Simulation summary

monoclinic BS3Y in P2_1, monoclinic | r2SCANh | net magnetic moment 0.00 μB per atom
orthorhombic BaHf2O6Sr in Imm2, orthorhombic | r2SCAN+rVV10 | net magnetic moment 0.00 μB per atom